Zr₂MgO₅ (Cmcm), (001) in-plane biaxial strain of -0.75% | DFT-PBE (remark: doubtful) | orientationally averaged effective hole mass (harmonic average): 1.468 m_e
MoTa (Cmmm), (001) in-plane biaxial strain of +0.8% | DFT-PBE | N(E) within ~0.2 eV of E_F: 0.728 states/eV per atom | average v_F: 6.513 10⁵ m/s | energy relative to the unstrained structure: 2.003 meV/atom | half-trace of the in-plane stress tensor (compression negative): 2.387 GPa
Ir₂MgGe (Fm3̄m) | DFT-r2SCAN (remark: without LO-TO splitting) | highest-frequency Γ mode without LO–TO splitting: 346 cm^-1
WNbS₃Te (P3m1), (0001) in-plane biaxial strain of +0.8% | PBE+D3(BJ) | strain perpendicular to the (0001) plane: -0.233 %